First-principles data

Calculations on SrFeBP2O8(OH)2 (space group C2/c) with r2SCAN+U shifted to the HSE06 gap yield a direct absorption onset at α = 1 μm⁻¹ of 3.99 eV, a computed blueshift of the absorption onset from the bandgap of 0.06 eV, a direct absorption onset at α = 10 μm⁻¹ of 4.13 eV, a direct contribution to the absorption coefficient at 589 nm of 0.00 per μm and an ideal solar cell efficiency for a 0.5 μm thick absorber with direct absorption only of 0.0 %.